At the r²SCAN+rVV10 level, an unsupported 8-cation-layer (101) slab cleaved from ferroelectric o-Hf$_{0.5}$Zr$_{0.5}$O$_{2}$ (Pca21) (polar axis c, Hf and Zr in alternate planes, with 1 × (O added as a peroxide) on each face per 37 Å² cell) (remark: not checked against measurements; it may have no barrier to the lower form; only metastable; the k-mesh can miss a band edge) shows an electron affinity (from the bulk band edge, polarization's positive face) of 1.79 eV and an electron affinity (from the bulk band edge, polarization's negative face) of 4.01 eV.